| formula | space group | method | result |
|---|---|---|---|
| monoclinic NiMnCrO$_4$ | C2/c, No. 15 | r²SCAN+U | atomic volume 10 Å^3/atom |
| monoclinic SrC$_2$O$_2$N$_2$ (strontium cyanate) | P2$_1$/c, No. 14 | r²SCAN+rVV10 | formation energy per atom -1.3 eV/atom |